Computed values

* LaMo2Ga2C (P4/mmm): HSE12s (remark: without LO-TO splitting) highest zone-center phonon 614 cm-1
* RbAuS2 (P4/mbm): GGA-PBEsol (remark: without LO-TO splitting) highest zone-center phonon 330 cm-1
* NaIn2I3 (Immm): MACE-MPA-0 (machine-learned potential) (remark: without LO-TO splitting) highest zone-center phonon 108 cm-1
* Z phase (TaCrN): GGA-PBEsol (remark: without LO-TO splitting) highest zone-center phonon 591 cm-1
* K2TlTaSe4 (I-42m), constrained to the Rb2TlTaSe4 lattice: GGA-PBEsol (remark: without LO-TO splitting) highest zone-center phonon 268 cm-1
* Sc2InY2N5 (C2/m): PET-OMAD-S (machine-learned potential) (remark: without LO-TO splitting) highest zone-center phonon 586 cm-1
* C15 NbCr2 (Fd-3m): PET-OMat-S (machine-learned potential) (remark: without LO-TO splitting) highest zone-center phonon 391 cm-1
* Ga2AlPSb2 (P3m1): PET-OMat-S (machine-learned potential) (remark: without LO-TO splitting) highest zone-center phonon 332 cm-1
* C15 LaRh2 (Fd-3m): GGA-PBEsol (remark: without LO-TO splitting) highest zone-center phonon 247 cm-1
* GaCl2I (C2/m), under 6 GPa pressure: HSE06+D3 (remark: without LO-TO splitting) highest zone-center phonon 436 cm-1
* CaNiPd (Imma): PET-OMat-S (machine-learned potential) (remark: without LO-TO splitting) highest zone-center phonon 235 cm-1
* Sr5EuMg2Ag4 (I4/mmm): SevenNet-l3i5 (machine-learned potential) (remark: without LO-TO splitting) highest zone-center phonon 144 cm-1